Simulation summary

Task: estimate the r²SCAN+rVV10 result for Pt6TeSe7 (Cm).
Answer: mean distance between the platinum site and the 6 closest atoms 2.563 Å

Q: What does DD-RSH-CAM give for Al₆AsN₅ (No. 146) (biaxially strained by +1% in the (0001) plane)?
A: The theoretical band gap is 3.37 eV.

Q: What does GGA-PBEsol give for CaO₆V₂ (No. 12) (biaxially strained by +1.2% in the (001) plane)?
A: The strain energy per atom is 0.752 meV atom⁻¹ and the mean in-plane stress (negative in compression) is 0.957 GPa.

Task: estimate the GGA-PBEsol result for Heusler Co₂FeSi.
Answer: lattice parameter a 5.543 Å, ρ 7.869 g/cm3 and average distance from each atom to its closest neighbor 2.400 Å
Experiment gives Co2FeSi (Fm-3m) a = 5.64 Å (bulk).